Computed values

Na<sub>3</sub>SbTe<sub>3</sub> (P2<sub>1</sub>3) was studied in r2SCAN + SOC, where its valence spin splitting equals 36 meV and its conduction spin splitting equals 9 meV.